Crystal, Space group, Case, Functional, Result
ScS, Immm, "Zr substituting for Sc, under -0.75% of biaxial strain in the (110) plane, 25% Zr", r2SCAN, electronic DOS in a window of about ±0.4 eV centered on the Fermi energy 0.531 states/eV per atom
cerium bismuth oxide Ce2BiO2, I4/mmm, "(101) surface, 3.8-Å-thick slab", PBEsol, net magnetic moment μ 0.21 Bohr magnetons per atom